amorphous Al2O3-SrO (molar ratio 44.9:55.1) / r2SCAN+rVV10 (remark: a learned potential made the glass) / density: 3.574 g/cm³ / Young's modulus: 82.2 GPa / mean coordination of the cations: 5.03 / mean bond length: 2.175 Å / formation energy: -3.25 eV/atom